First-principles data

La3SnC2 (I4/mmm) / MACE-MPA-0 (machine-learned potential) (remark: without LO-TO splitting) / ω_max(Γ) 418 cm-1
Cs3Ag2I (P4/mmm), -1.5% [100] uniaxial strain / MACE-MPA-0 (machine-learned potential) / atomic volume 47.2 Å3/atom
Fe5Pt4Ni (P4/mmm), -1.5% [001] uniaxial strain / PBEsol / lattice constant a 2.671 angstrom / length of lattice vector c 18.03 angstrom / calculated density 14.44 g/cc / ⟨d_NN⟩ 2.594 angstrom / shortest Fe–X distance (X in the first shell) 2.477 angstrom / distance from iron to the furthest atom in its first coordination sphere 2.671 angstrom
MgGa2S2Se2 (P1) / PET-OMat-S (machine-learned potential) / lowest q = 0 optical phonon frequency ν_opt (minus sign if imaginary) 85.92 cm-1
Cu5AuAg2In6Sn2 (Fmm2), -1.2% equibiaxial strain in (010) / r²SCAN / distance from silver to the furthest atom in its first coordination sphere 3.032 angstrom / (010) out-of-plane strain 1.314 %
Cu5Co6Ga (Cmmm) / SOGGA (remark: doubtful: it includes the strain energy of another functional's geometry) / formation energy per atom 0.11 eV atom⁻¹
PbReF6 (R-3m) / DD-RSH-CAM / net magnetic moment μ 0.38 μB per atom
InAl5P3Sb3 (P3m1), +0.8% biaxial strain in the (0001) plane / r²SCAN / (0001) out-of-plane strain -0.397 %
GeSb2Te4 (R-3m), +1.5% equibiaxial strain in (0001) / r²SCAN / electronic density of states near the Fermi level (within about 0.2 eV) 0.387 states/eV per atom / average in-plane stress (σ_xx + σ_yy)/2 (tensile > 0) 0.903 GPa
ordered Sr0.25Ca0.75O3 (C2) / HSE06 / power reflection coefficient at 589 nm 6.865 % / index of refraction n for 589 nm light 1.710 / imaginary refractive index (589 nm) 0.000 / index of refraction n for 193 nm light 1.948 / imaginary refractive index (193 nm) 0.041
SmCoSi (P4/nmm), at 9 GPa / PBEsol / electronic density of states near the Fermi level (within about 0.2 eV) 2.824 states/eV per atom / DOS spin polarization near E_F 76.20 % / maximum spin magnetic moment on a single atom 5.436 μB
Ga2AlN2Sb (P63mc), at 1.5 GPa / HSE06+D3(BJ) (remark: doubtful) / electronic density of states near the Fermi level (within about 0.4 eV) 0.134 states/eV per atom
TiCo8 (I4/mmm) / PET-OMat-S (machine-learned potential) (remark: without LO-TO splitting) / ω_max(Γ) 251 cm-1
Mg3Zn3SeTe5 (P3m1) / PET-MAD-S 1.6 (machine-learned potential) / formation energy per atom -0.84 eV atom⁻¹
LuBiO2 (R-3m), +0.75% [0001] uniaxial strain / r²SCAN / mean strain normal to the load axis -0.174 %
hexagonal La2O3 (P-3m1), -1% [11-20] uniaxial strain / PBEsol / lowest q = 0 optical phonon frequency ν_opt (minus sign if imaginary) 103.6 cm-1 / mean clamped-ion dielectric constant 4.870 / orientationally averaged refractive index in the long-wavelength limit 2.207 [expt.: unstrained La2O3 (P-3m1): electronic permittivity 4 (from refractive index squared), refractive index 2.03 (at 589 nm, only one index listed)]
SrCu2SiS4 (I-42m) / PBEsol / calculated bandgap energy 1.31 eV [expt.: SrCu2SiS4 (trigonal): band gap 3.04 eV]
AuPbBi (Fddd) / SCAN / electronic density of states near the Fermi level (within about 0.4 eV) 0.407 states/eV per atom
C3H9ClPb (P21/m) / r²SCAN+D3(BJ) / calculated bandgap energy 4.11 eV
RbAuF6 (R-3), +1% equibiaxial strain in (0001) / HSE06 / atomic volume 17.3 Å3/atom
ordered Cd0.25Mg0.75S (Pmm2) / r²SCAN / atomic volume 23.3 Å3/atom
Ba2UMnS6 (Fm-3m) / PBEsol / maximum spin magnetic moment on a single atom 3.640 μB
SbCl5 (P21/c), at 1 GPa / r²SCAN+D3(BJ) / lowest q = 0 optical phonon frequency ν_opt (minus sign if imaginary) 27.30 cm-1
As2SO2 (C2), +1.5% equibiaxial strain in (001) / HSE12 / calculated bandgap energy 3.94 eV